With transition-state theory on HSE06-D3(BJ)//r²SCAN+rVV10, we obtain for the reaction Hf(NMe2)4 → HfC8H24N4(H)* (in which the surface's O-H bond parts, with what it took from the surface in brackets; Hf(NMe2)4 = tetrakis(dimethylamido)hafnium) at a full inhibitor layer of isopropanol (bound by iPrOH + OH* → C3H7O* + H2O; 5.0 per nm²) on amorphous HfO2 with 6.7 OH per nm² (1.19 nm² cell, gas at 10 Pa) (remark: not checked against measurements; one patch of a glass that a learned potential made; with estimated vibrations) a Arrhenius activation energy of the reaction from the adsorbed state (250 °C) of 2.24 eV, a log10 of the rate constant of the reaction from the adsorbed state in s⁻¹ (250 °C) of -11.6 and a log10 of the forward rate per site in s⁻¹, ignoring the reverse reaction (250 °C) of -20.3.
Calculations on the reaction O-H* + Ru(tmm)(CO)3 → O-Ru(CO)3(tmm·H)* (Ru(tmm)(CO)3 = tricarbonyl(trimethylenemethane)ruthenium) at a full inhibitor layer of (dimethylamino)dimethyl(3,3,3-trifluoropropyl)silane (bound by SiMe2(C2H4CF3)(NMe2) + H* → SiC5H10F3* + C2H7N; 2.1 per nm²), less one molecule per cell, on a-SiO<sub>2</sub> (4.1 OH/nm²) (1.45 nm² surface unit cell, gas-phase pressure of 10 Pa) with transition-state theory on r²SCAN+rVV10 (remark: not checked against measurements; one patch of a glass that a learned potential made; the slab has a lower form; with estimated vibrations) yield a Arrhenius activation energy of the reaction from the adsorbed state (250 °C) of 1.22 eV, a log10 of the prefactor of the reaction from the adsorbed state in s⁻¹ (250 °C) of 12.2, a log10 of the rate constant of the reaction from the adsorbed state in s⁻¹ (250 °C) of 0.4, a log10 of the reverse rate constant in s⁻¹ (250 °C) of 1.1 and a log10 of the forward rate per site in s⁻¹, ignoring the reverse reaction (250 °C) of -7.7.
Calculations on the reaction Ru(EtCp)2 → C14H17Ru* + H* (by C-H scission; Ru(EtCp)2 = bis(ethylcyclopentadienyl)ruthenium) at a full inhibitor layer of butyltrihydroxysilane (bound by Si(nBu)(OH)3 → SiC4H11O3* + ½ H2; 5.4 per nm²), less one molecule per cell, on bare (111) face of copper (1.48 nm² surface unit cell, gas-phase pressure of 10 Pa) with transition-state theory on optB88-vdW//r²SCAN+rVV10 (remark: not checked against measurements; a higher saddle may lie on the way; an unconfirmed saddle; the inhibitors move aside, over an unknown barrier; the reference layer relaxed to a lower form; with estimated vibrations) yield a Arrhenius activation energy of the reaction from the adsorbed state (250 °C) of 2.87 eV, a log10 of the rate constant of the reaction from the adsorbed state in s⁻¹ (250 °C) of -13.8, a log10 of the reverse rate constant in s⁻¹ (250 °C) of 11.4 and a log10 of the reaction probability per collision (250 °C) of -25.7.
Calculations on the reaction MoCp2H2 → C10H11Mo* + H* (by C-H scission; MoCp2H2 = bis(cyclopentadienyl)dihydridomolybdenum) at a full inhibitor layer of butanethiol (bound by BuSH → C4H9S* + ½ H2; 6.1 per nm²), less one molecule per cell, on bare (110) face of tungsten (1.48 nm² surface unit cell, gas-phase pressure of 10 Pa) with transition-state theory on optB88-vdW//r²SCAN+rVV10 (remark: not checked against measurements; an unconfirmed saddle; the inhibitors move aside, over an unknown barrier; the reference layer relaxed to a lower form; with estimated vibrations) yield a Arrhenius activation energy of the reaction from the adsorbed state (250 °C) of 1.17 eV, a log10 of the rate constant of the reaction from the adsorbed state in s⁻¹ (250 °C) of 1.0, a log10 of the reverse rate constant in s⁻¹ (250 °C) of 8.3 and a log10 of the reaction probability per collision (250 °C) of -10.2.
With transition-state theory on r²SCAN+rVV10, we obtain for the reaction MoCl5 → MoCl4* + Cl* at a full inhibitor layer of aniline (bound by aniline → C6H6N* + H*; 3.6 per nm²) on bare CoSi2(111), ending in a Si-Co-Si trilayer (1.10 nm² cell, gas at 10 Pa) (remark: not checked against measurements; an unconfirmed saddle; the adsorbed precursor is ionized, so this holds only at about one per cell; with estimated vibrations) a Arrhenius activation energy of the reaction from the adsorbed state (400 °C) of 0.30 eV, a log10 of the prefactor of the reaction from the adsorbed state in s⁻¹ (400 °C) of 11.2, a log10 of the rate constant of the reaction from the adsorbed state in s⁻¹ (400 °C) of 8.9 and a log10 of the forward rate per site in s⁻¹, ignoring the reverse reaction (400 °C) of 3.6.
With transition-state theory on r²SCAN+rVV10, we obtain for the reaction O-H* + Ru(cymene)(chd) → O-Ru(cymene)(chd·H)* (Ru(cymene)(chd) = (1,3-cyclohexadiene)(p-cymene)ruthenium) on TiN(111), with a full layer of O in the places of the next N, and H on one O in three (0.93 nm² cell, gas at 10 Pa) (remark: this method missed its lab check on sticking probabilities; a higher saddle may lie on the way; crowded by its periodic images) a Arrhenius activation energy of the reaction from the adsorbed state (250 °C) of 1.16 eV, a log10 of the prefactor of the reaction from the adsorbed state in s⁻¹ (250 °C) of 13.1, a log10 of the rate constant of the reaction from the adsorbed state in s⁻¹ (250 °C) of 1.9, a log10 of the reverse rate constant in s⁻¹ (250 °C) of 7.8 and a log10 of the forward rate per site in s⁻¹, ignoring the reverse reaction (250 °C) of -0.4.
With transition-state theory on r²SCAN+rVV10, we obtain for the reaction TaCl5 → TaCl4* + Cl* at a full inhibitor layer of (dimethylamino)trimethylsilane (bound by SiMe3(NMe2) → SiC5H14N* + ½ H2; 1.9 per nm²), less one molecule per cell, on bare (0001) face of ruthenium (1.57 nm² surface unit cell, gas-phase pressure of 10 Pa) (remark: not checked against measurements; an unconfirmed saddle; with estimated vibrations) a Arrhenius activation energy of the reaction from the adsorbed state (400 °C) of 0.30 eV, a log10 of the prefactor of the reaction from the adsorbed state in s⁻¹ (400 °C) of 13.2, a log10 of the rate constant of the reaction from the adsorbed state in s⁻¹ (400 °C) of 11.0, a log10 of the reverse rate constant in s⁻¹ (400 °C) of 10.1 and a log10 of the forward rate per site in s⁻¹, ignoring the reverse reaction (400 °C) of 4.0.
With transition-state theory on optB88-vdW//r²SCAN+rVV10, we obtain for the reaction N-H* + Hf(NMe2)4 → N-Hf(NMe2)3* + HNMe2 (Hf(NMe2)4 = tetrakis(dimethylamido)hafnium) at a full inhibitor layer of benzoic acid (bound by PhCOOH + NH2* → C7H5O2* + NH3; 4.3 per nm²), less one molecule per cell, on amorphous Si<sub>3</sub>N<sub>4</sub> surface with 4.3 NH<sub>2</sub> nm⁻² and 4.3 NH nm⁻² (1.16 nm² surface unit cell, gas-phase pressure of 10 Pa) (remark: not checked against measurements; a higher saddle may lie on the way; its edge-sharing tetrahedra may be unusually reactive; one patch of a glass that a learned potential made; the slab has a lower form; with estimated vibrations) a Arrhenius activation energy of the reaction from the adsorbed state (250 °C) of 3.86 eV, a log10 of the rate constant of the reaction from the adsorbed state in s⁻¹ (250 °C) of -28.6, a log10 of the reverse rate constant in s⁻¹ (250 °C) of 8.1 and a log10 of the reaction probability per collision (250 °C) of -39.2.